{"compound": "a-InGaZnO4 (cooling rate 270 K/ps)", "system": "In atom (with a share of the trapped electrons; neighbours O at 2.12, 2.17, 2.24 and 2.29 Å; nearest metal Zn at 2.60 Å; 1.85 Å from the defect) at an O vacancy (charge 0; the missing O was bonded to 2 In, 1 Ga and 1 Zn; nearest metals Zn at 1.8 Å, In at 1.9 Å, In at 2.7 Å, Ga at 3.3 Å and Ga at 3.5 Å)", "method": "r2SCAN ΔSCF", "remark": "not checked against measurements; a learned potential made the glass; includes a lasting rearrangement of the glass", "In 3d BE shift vs. mean In BE of the defect-free film [eV]": -0.72}